Simulation summary

crystal, symmetry, functional, result
TaNb14V, P4/mmm, DFT (r2SCAN), density of states at the Fermi energy 1.18 per eV per atom
BaCd2AsP, #156, hybrid DFT (HSE06), computed electronic band gap 1.2 eV